crystal & system & theory & remark & mean surface M–(μ_2-O) bond distance [Å] & mean net Bader charge of surface O coordinated to 2 metal atoms [e] & mean surface M–(μ_3-O) bond distance [Å] & mean net Bader charge of surface O coordinated to 3 metal atoms [e] \\
\hline
a free-standing (110) film of 8 cation layers cut from polar orthorhombic (Pca21) ZrO2 & polar axis c, at -1.5% biaxial strain, bare & r2SCAN+rVV10 & not checked against measurements & 2.01 & -1.26 & 2.10 & -1.31 \\